DFT results

When MgAl2Se4 (space group P-3m1) (gap: HSE06, wavelength: 589, thickness: 500) is calculated with r²SCAN+rVV10 with independent particles and HSE06's gap, where absorption reaches 1 per μm (remark: 1.20 eV above the gap), the photon energy at which absorption reaches 1 per μm is 3.29 eV.

When Ba2YGaTe5 (space group Cmc21) (gap: G0W0, wavelength: 589, thickness: 500) is calculated with r²SCAN with independent particles and G0W0's gap, where absorption reaches 1 per μm, the photon energy at which absorption reaches 1 per μm is 1.66 eV.

We ran r²SCAN+rVV10 with independent particles and HSE06's gap, where absorption reaches 1 per μm on TiMoO4F2 (space group P21/m) (gap: HSE06, wavelength: 589, thickness: 500) (remark: by direct transitions alone, 0.28 eV above the indirect gap) and found that its photon energy at which absorption reaches 1 per μm is 4.16 eV.

We ran r²SCAN+rVV10 with independent particles and HSE06's gap, where absorption reaches 1 per μm on TlBaF5 (space group P212121) (gap: HSE06, wavelength: 589, thickness: 500) and found that its photon energy at which absorption reaches 1 per μm is 4.49 eV.